Computed values

clean Ir(111) surface, Cl atom (bonded to Nb, and to Ir of the surface; one of 4 alike) of intact adsorbed NbCl5, coverage 0.98 per nm² by r2SCAN on r2SCAN+rVV10 geometries → initial-state Bader charge of Cl (no core hole) -0.45 e, Bader charge on core-ionised Cl, counting the hole's positive charge 0.01 e, adsorbate's uptake of Bader electrons in response to core ionisation (overstates the charge transfer) 0.68, highest minus lowest initial-state Cl 2p3/2 core-level shift (CLS) among like atoms 0.29 eV
clean Pd(111) surface, Cl atom (bonded to 3 Pd of the surface; one of 2 alike) of reacted Cl2 (split into 2 × Cl (on Pd)), coverage 0.95 per nm² by r2SCAN on r2SCAN+rVV10 geometries (remark: other products may be lower) → initial-state Bader charge of Cl (no core hole) -0.38 e, Bader charge on core-ionised Cl, counting the hole's positive charge 0.01 e, adsorbate's uptake of Bader electrons in response to core ionisation (overstates the charge transfer) 0.63
tungsten hemicarbide (W2C) [P-31m], Cl_i, most stable site, Cl next to 8 C and 6 W by r2SCAN → Bader charge on Cl -0.69 e, V_Bader(Cl) 13.4 Å3
clean W(110) surface, Cl atom (in Cl3Si; bonded to Si) of the adsorbed product of the step SiCl4 → SiCl3* + Cl*, coverage 0.88 per nm² by r2SCAN on r2SCAN+rVV10 geometries (remark: the product may have lower forms; a charge-transfer final state, so the main line may lie higher) → Bader charge on core-ionised Cl, counting the hole's positive charge -0.06 e, adsorbate's uptake of Bader electrons in response to core ionisation (overstates the charge transfer) 0.70
clean Cu2O(111), Cl atom (bonded to 2 Cu of the surface; one of 2 alike) of reacted Si2Cl6 (split into Cl4Si2 (on Cu and O) and 2 × Cl (on Cu)), coverage 0.81 per nm² by r2SCAN on r2SCAN+rVV10 geometries (remark: another termination may be more stable; the surface is metastable, as it has a lower form; other products may be lower) → initial-state Bader charge of Cl (no core hole) -0.55 e, Bader charge on core-ionised Cl, counting the hole's positive charge 0.03 e, adsorbate's uptake of Bader electrons in response to core ionisation (overstates the charge transfer) 0.32, highest minus lowest initial-state Cl 2p3/2 core-level shift (CLS) among like atoms 0.20 eV
vanadium(III) nitride (VN) [P-6m2], Cl at a vacancy trap on the N sublattice, Cl next to 6 V and 8 N by r2SCAN → Bader charge on Cl -0.90 e, V_Bader(Cl) 12.3 Å3
NH2-, OH- and NH-terminated amorphous Si2N2O (1.7, 3.4 and 3.4 per nm², respectively), Cl atom (bonded to Zr; one of 4 alike) of intact adsorbed ZrCl4, coverage 0.85 per nm² by r2SCAN on r2SCAN+rVV10 geometries (remark: one small patch, and a learned potential made the glass; the surface is metastable, as it has a lower form) → initial-state Bader charge of Cl (no core hole) -0.60 e, Bader charge on core-ionised Cl, counting the hole's positive charge 0.09 e, adsorbate's uptake of Bader electrons in response to core ionisation (overstates the charge transfer) 0.13, highest minus lowest initial-state Cl 2p3/2 core-level shift (CLS) among like atoms 0.19 eV
clean Al(111) surface, Cl atom (bonded to Ta, and to Al of the surface; Cl-Ta 2.46 Å, Cl-surface Al 2.59 Å) of intact adsorbed TaCl5, coverage 0.91 per nm² by r2SCAN on r2SCAN+rVV10 geometries → initial-state Bader charge of Cl (no core hole) -0.69 e, Bader charge on core-ionised Cl, counting the hole's positive charge -0.08 e, adsorbate's uptake of Bader electrons in response to core ionisation (overstates the charge transfer) 0.73
fluorinated monoclinic HfO2(-111) with a surface F density of 18.3 × 10¹⁴ cm⁻², Cl atom (in a molecule with no bond to the surface; bonded to 2 F) of intact adsorbed ClF3, coverage 0.76 per nm² by r2SCAN on r2SCAN+rVV10 geometries (remark: the surface is metastable, as it has a lower form; partly dissociated, with a bond stretched by over 18%; a bond of the surface opens) → initial-state Bader charge of Cl (no core hole) 1.41 e
clean Co(0001) surface, Cl atom (bonded to Al, and to Co of the surface; one of 3 alike) of intact adsorbed AlCl3, coverage 1.19 per nm² by r2SCAN on r2SCAN+rVV10 geometries (remark: at best metastable, as a reacted form is lower) → initial-state Bader charge of Cl (no core hole) -0.76 e, Bader charge on core-ionised Cl, counting the hole's positive charge -0.08 e, adsorbate's uptake of Bader electrons in response to core ionisation (overstates the charge transfer) 0.48
Si(100)-(2×1), with one H on each dimer atom, Cl atom (in Cl2Sb; bonded to Sb; one of 2 alike) of the adsorbed product of the step Si-H* + SbCl3 → Si-SbCl2* + HCl, coverage 0.85 per nm² by r2SCAN on r2SCAN+rVV10 geometries (remark: the product may have lower forms; less sure, as electrons probably drifted into a level that the hole pulls down) → Bader charge on core-ionised Cl, counting the hole's positive charge 0.06 e, adsorbate's uptake of Bader electrons in response to core ionisation (overstates the charge transfer) 0.32
bare α-Al2O3(0001), Cl atom (bonded to Ga, and to Al of the surface; one of 3 alike) of intact adsorbed GaCl3, coverage 0.73 per nm² by r2SCAN on r2SCAN+rVV10 geometries → initial-state Bader charge of Cl (no core hole) -0.70 e, Bader charge on core-ionised Cl, counting the hole's positive charge 0.03 e, adsorbate's uptake of Bader electrons in response to core ionisation (overstates the charge transfer) 0.21